Simulation summary

Within PET-MAD-S 1.6 (machine-learned potential), La2C2N4ClF (space group Pm) is found to have an average volume per atom of 15 Å³/atom.
Within PET-MAD-S 1.6 (machine-learned potential), MgZn2O3 (space group I-4m2) (-1.5% biaxial strain in the (110) plane) is found to have an average volume per atom of 12 Å³/atom.
Within r2SCAN meta-GGA, CaPt₃Ga₄ (space group P4/mmm) is found to have an average volume per atom of 18 Å³/atom.
AgTaWMo (space group Pmmm) was studied in rSCAN, where its average volume per atom equals 16 Å³/atom.
Within SevenNet-l3i5 (machine-learned potential), AuSnAs (space group P3m1) is found to have an average volume per atom of 23 Å³/atom.
chalcopyrite MgSiAs₂ (space group I4̄2d) was studied in DFT-LDA, where its average volume per atom equals 23 Å³/atom.
RbK₂Cu₃P₂ (space group R3̄m) was studied in OFR2, where its average volume per atom equals 23 Å³/atom.
Within GGA-PBEsol, BaSrMgAs₂ (space group Cmc2₁) (2 GPa) is found to have an average volume per atom of 28 Å³/atom.